Calculated properties

Crystal  Symmetry  Functional  Calculated lowest direct bandgap [eV]  Calculated electronic band gap E_g with SOC included [eV]  Calculated direct band gap with SOC [eV]
PtSiS  No. 198  HSE06  2.21  1.96  2.16